Simulation summary

With CHGNet 0.3.0 (machine-learned potential), we obtain for TiV3O8 [C222] (remark: doubtful: the cell and its end members may not have kept one structure) an energy of mixing from TiO2 and VO2 in the I41/amd structure of 2.738 meV/atom.